DFT results

* Ta2Ti3CN4 [P3m1]: r2SCAN DOS within ~0.2 eV of EF 0.357 states/eV per atom, spin polarisation of the electronic states near the Fermi level 18.72 %, largest local spin magnetic moment μ_spin 0.501 μB
* MgSc2HfO6 [R-3]: PET-OMAD-S (machine-learned potential) average volume per atom 12.0 Å^3/atom
* CrFeB2 [Amm2]: SevenNet-l3i5 (machine-learned potential) (remark: without LO-TO splitting) highest-frequency Γ mode without LO–TO splitting 772 cm-1
* Nb8Au [I4/mmm]: r2SCAN cell parameter a 9.737 Å, c lattice constant 3.404 Å, density 9.675 g/cc, average nearest-neighbour interatomic distance 2.834 Å